compound & symmetry & case & functional & remark & result \\
\hline
ZrN & Fm-3m, #225 & substitutional Ta on the Zr site & optB86b-vdW on r2SCAN geometries & not checked against measurements & heat of solution of tantalum (references: bulk Ta and bulk Zr) 1.76 eV \\
TiB$_{2}$ & P6/mmm, #191 & substitutional Ag on the B site & PBEsol on r2SCAN geometries & not checked against measurements; may not be converged with the cell's size & heat of solution of silver (references: bulk Ag and bulk B) 7.29 eV \\
AlCo & Pm-3m, #221 & S at an interstitial site, energetically preferred site, S with 4 Co and 2 Al neighbors, referenced to S$_{2}$ gas & PBEsol on rescaled r2SCAN geometries & not checked against measurements; run without spin, though r2SCAN would give the crystal moments; the small cell strains the interstitial, raising its energy & solution energy without ZPE correction 4.32 eV; energy of dissolution (r2SCAN ZPVE included) 4.38 eV \\
TiN & Fm-3m, #225 & substitutional Pt on the Ti site, chemical-potential range limited by precipitation of the pure elements or by vacancies forming spontaneously, without other compounds as competing phases & PBEsol on r2SCAN geometries & not checked against measurements & E$_{sol}$(Pt), Ti-rich, μ_Pt = E$_{bulk}$(Pt) 6.52 eV; E$_{sol}$(Pt), N-rich, μ_Pt = E$_{bulk}$(Pt) 3.98 eV \\
Ni$_{2}$Si & Pnma, #62 & O at an interstitial site, most favorable position, O surrounded by 2 Si and 4 Ni atoms, supplied by H$_{2}$O decomposition with H$_{2}$ evolution & PBEsol on rescaled r2SCAN geometries & not checked against measurements & solution energy without ZPE correction 2.73 eV; energy of dissolution (r2SCAN ZPVE included) 2.50 eV \\
Si$_{32}$C$_{16}$O$_{48}$H$_{32}$ model of organosilicate glass (SiCOH) in which one bridge in four is CH$_{2}$ & - & one Xe atom, min.-energy site, 1 cell, d(center–nearest atom) = 3.44 Å in pristine glass, min. contact d(Xe···H) = 3.44 Å & r2SCAN+rVV10 & not checked against measurements; the glass is a bond-switching model & binding energy of the dissolved species in the host (free gas as zero, negative if bound) -0.40 eV; zero-point energy correction to the solution energy 0.00 eV \\
isolated In atom dissolved in a-SiOC (9% C, no H) & - & q = +1, midgap Fermi level, mean over the most stable site in each supercell & DD-PBE0 on r2SCAN geometries & not checked against measurements; the glass is a bond-switching model & incorporation energy relative to an isolated In atom -2.01 eV \\
densified amorphous SiO2 & - & one Ar atom, at one cell's lowest site, centred 2.77 Å from the nearest atom of the undisturbed glass, closest contact Ar to O 2.89 Å & r2SCAN on r2SCAN+rVV10 geometries & not checked against measurements; the glass is a bond-switching model & binding energy of the dissolved species in the host (free gas as zero, negative if bound) 0.29 eV \\
fluorosilicate glass (SiOF) with 7% F (modelled as Si36F8O68) & - & one Kr atom, at one cell's lowest site, centred 3.3 Å from the nearest atom of the undisturbed glass, closest contact Kr to F 3.32 Å & rev-vdW-DF2 on r2SCAN+rVV10 geometries & not checked against measurements; the glass is a bond-switching model & binding energy of the dissolved species in the host (free gas as zero, negative if bound) -0.28 eV \\
a-SiO$_{2}$ (1 OH per 6 Si, Si$_{36}$O$_{75}$H$_{6}$ supercell) & - & one triplet O2 molecule, min.-energy site, 1 cell, d(center–nearest atom) = 2.93 Å in pristine glass, min. contact d(O···H) = 2.77 Å & PBE0-D3(BJ) on r2SCAN+rVV10 geometries & not checked against measurements; the glass is a bond-switching model; the search can miss sites where the gas takes an electron or reacts & binding energy of the dissolved species in the host (free gas as zero, negative if bound) -0.14 eV \\
low-k organosilicate glass (SiCOH) with a 1:1 CH3:Si ratio (Si$_{22}$C$_{22}$O$_{33}$H$_{66}$ supercell) & - & one Xe atom, min.-energy site, 1 cell, d(center–nearest atom) = 2.01 Å in pristine glass, min. contact d(Xe···H) = 2.94 Å & r2SCAN on r2SCAN+rVV10 geometries & not checked against measurements; the glass is a bond-switching model & binding energy of the dissolved species in the host (free gas as zero, negative if bound) 0.20 eV \\
TaC & Fm-3m, #225 & substitutional Co on the Ta site & DFT-r2SCAN & not checked against measurements & heat of solution of cobalt (references: bulk Co and bulk Ta) 3.08 eV \\